* Cu7GaAl4 in P-1, neutral aluminum monovacancy (VAl) (next to 3 Al, 8 Cu and 1 Ga), 24-atom supercell, elemental reference states: LDA (remark: doubtful: it includes the strain energy of another functional's geometry) E_form 1.20 eV
* InAl4P4Sb in R3m, neutral phosphorus monovacancy (VP) (site 1 of 4), 40-atom supercell, elemental reference states: SevenNet-l3i5 (machine-learned potential) E_form 1.88 eV
* HfSeH2 in R-3m, neutral hydrogen monovacancy (VH) (10-fold site), 32-atom supercell, elemental reference states: MACE-MPA-0+D3(BJ) (machine-learned potential) E_form 0.67 eV
* TaNbRu4Co2 in P4/mmm, neutral Ru vacancy, 32-atom cell, from the pure elements: MACE-MPA-0 (machine-learned potential) E_form 1.76 eV
* InAl5P2As4 in Pm, neutral arsenic monovacancy (VAs) (site 2 of 4), 24-atom supercell, elemental reference states: HSE06 (remark: doubtful: it includes the strain energy of another functional's geometry) E_form 3.05 eV
* Pd9Au2Zn in P4/mmm, neutral nitrogen at an interstitial site (N_i), 24-atom supercell, elemental reference states: OFR2 (remark: doubtful: it includes the strain energy of another functional's geometry) E_form 0.85 eV
* Hf2NbC3 in I4/mmm, neutral hafnium monovacancy (VHf), 30-atom supercell, elemental reference states: mBEEF (remark: doubtful: it includes the strain energy of another functional's geometry) E_form 7.60 eV
* VMo2 in I4/mmm, neutral Mo vacancy, 27-atom cell, Mo-rich: LDA (remark: doubtful: it includes the strain energy of another functional's geometry) E_form 4.53 eV
* Ag2Ti2HfS6 in P-31m, neutral sulfur-on-silver antisite (SAg), 33-atom supercell, elemental reference states: SCAN+rVV10 (remark: doubtful: it includes the strain energy of another functional's geometry) E_form 0.84 eV
* Zn2CrAl3O8 in R-3m, neutral zinc-on-aluminum antisite (ZnAl), 28-atom supercell, elemental reference states: r²SCAN (remark: doubtful) E_form 5.44 eV
* SnSiGe2 in Pm, neutral tin monovacancy (VSn) (next to 3 Ge and 1 Sn), 32-atom supercell, elemental reference states: optB88-vdW (remark: doubtful: it includes the strain energy of another functional's geometry) E_form 1.30 eV
* HfNbN2 in P-6m2, neutral niobium-on-hafnium antisite (NbHf) (site 1 of 2), 48-atom supercell, elemental reference states: PBEsol E_form 0.98 eV
* Sr2MgIr3Sb4 in P-4m2, neutral Sr vacancy, 30-atom cell, from the pure elements: PBEsol E_form 3.73 eV
* VNi6In in P4/mmm, neutral indium-on-nickel antisite (In_Ni) (next to 8 Ni and 4 V), 32-atom supercell, elemental reference states: PBEsol E_form 1.65 eV
* AuAg14Bi in Amm2, neutral silver monovacancy (VAg) (site 3 of 7), 32-atom supercell, elemental reference states: HSE06 (remark: doubtful: it includes the strain energy of another functional's geometry) E_form 0.61 eV
* B4PAs2Sb in R3m, neutral arsenic monovacancy (VAs) (site 1 of 2), 32-atom supercell, elemental reference states: r2SCAN+D4 (remark: doubtful: the cell, or its vacuum, may be too small for this result) E_form 4.42 eV